Simulation summary

At the r2SCAN level, AgScGe (P$\bar{6}$2m) shows a number of 4p electrons per germanium atom in filled states of 3.5 and a barycentre of the filled part of the Ge 4p band referenced to the Fermi energy of -2.96 eV.
According to r2SCAN, TiFr$_{2}$Te$_{3}$O$_{12}$ (R$\bar{3}$m) has an electron effective mass m$_{n}$* (density of states) of 0.51 m₀, a conduction-band effective DOS at 300 K of 9.1e+18 cm⁻³, an energy separation between the two lowest conduction bands of 1.71 eV, a hole effective mass m$_{h}$* of 2.9 m₀, a density-of-states mass m$_{d}$* for holes of 7.8 m₀ and a N$_{v}$ at 300 K of 5.4e+20 cm⁻³.
At the r2SCAN level, plutonium(IV) selenite (P2$_{1}$/c) shows a stiffness matrix element C$_{11}$ of 140 GPa, a stiffness matrix element C$_{12}$ of 35.3 GPa, a stiffness matrix element C$_{13}$ of 23.8 GPa, a stiffness matrix element C$_{22}$ of 96.6 GPa, a stiffness matrix element C$_{23}$ of 32.7 GPa and a stiffness matrix element C$_{33}$ of 46.6 GPa.
According to r2SCAN, Pt$_{2}$CaO$_{6}$ (P$\bar{3}$1m) has an average platinum spin moment with its induced spin polarisation included of 1 Bohr magnetons.
At the r2SCAN level, NbRh5Ge (P4/mmm) shows an average Bader charge of Nb of 1.53 e, an average Bader charge of Rh of -0.38 e and an average Bader charge of Ge of 0.37 e.
According to r²SCAN+U+rVV10, Fe$_{2}$TlBr$_{6}$Cl$_{2}$ (P$\bar{3}$) has an ab-plane effective electron mass of 0.70 m₀ and an electron effective mass along the c axis of 0.52 m₀.
According to r²SCAN+rVV10, InPu2Cl6 (P-31m) has an E_above_hull of 153 meV atom⁻¹, a cohesive energy of 4.07 eV atom⁻¹, a ρ of 4.62 g/cm^3 and a heat of formation with spin-orbit effects included of -2.033 eV atom⁻¹.
At the r²SCAN+rVV10 level, SiSeBr (P2/m) shows an E_above_hull of 25 meV atom⁻¹, a cohesive energy of 3.60 eV atom⁻¹ and a ρ of 3.61 g/cm^3.
At the r2SCAN level, Cr3NbS8 (R-3m) shows a net magnetization of 0.36 T and a spin polarization ratio at the Fermi level of 84 %.
According to HSE06, Sn$_{3}$In$_{2}$Br$_{8}$ (C2/m) has a calculated E$_{gap}$ of 2.17 eV.
According to r2SCAN, PtYbAs (P6$_{3}$/mmc) has a barycentre of the filled part of the As 4s band referenced to the Fermi energy of -11.75 eV, a number of 4p electrons per arsenic atom in filled states of 3.7 and a barycentre of the filled part of the As 4p band referenced to the Fermi energy of -3.70 eV.
According to r2SCAN, CrMoNb$_{2}$ (Imma) has an ε$_{1}$ at 633 nm of 0.05 and an imaginary part of the dielectric function at 633 nm of 30.
According to HSE06, MnTiGeO6 (P42nm) has a size of the largest magnetic moment inside any manganese atomic sphere of 2.63 Bohr magnetons.
According to r2SCAN, YNi4Ge2 (P42/mnm) has a density of states at the Fermi level of 0.82 per eV per atom.
According to r2SCAN, Sn$_{2}$Ni$_{2}$Ce (I4/mmm) has an EFG V$_{zz}$ (Ni) of 0.31 ×10²¹ V/m², an asymmetry parameter η of the Ni EFG tensor of 0.00, an absolute value of eQV_zz/h at the nickel nucleus of 1.21 MHz, a highest pure quadrupole resonance frequency of nickel of 0.605 MHz, an EFG V$_{zz}$ (Sn) of 12.9 ×10²¹ V/m² and an asymmetry parameter η of the Sn EFG tensor of 0.00.
According to r2SCAN, GaYb$_{2}$ (Pnma) has a shortest Yb–Ga distance of 2.99 angstrom.